{"compound": "rock-salt tantalum carbide", "method": "AM05", "density of states N(E) averaged over approximately EF ± 0.2 eV [states/eV per atom]": 0.309, "average Fermi velocity [10⁵ m/s]": 9.700}